DFT results

compound; case; method; remark; ⁶⁷Zn QCC magnitude (C_Q), avg. of 5 sites where the metal is Zn [MHz]; smallest absolute ⁶⁷Zn quadrupole coupling constant C_Q among 5 sites occupied by Zn [MHz]; maximum absolute nuclear quadrupole coupling constant C_Q of zinc-67 among 5 sites where that atom is zinc [MHz]; 1σ variation over 5 Zn sites in the unsigned ⁶⁷Zn NMR quadrupolar coupling C_Q [MHz]
amorphous In-Zn oxide (In:Zn = 1:5); nearest metal to an H on metal at an O vacancy holding one H (charge +1); LAK on r²SCAN geometries; "such values missed their lab check; a learned potential made the glass; some sites include a lasting rearrangement of the glass"; 15.4; 10.6; 19.1; 3.4